Li2In3 [I4/mmm] by DFT (r2SCAN) -> density ρ 5.68 g/cm3, cohesive energy (E_coh) 2.34 eV/atom, DOS at the Fermi level 0.328 per eV per atom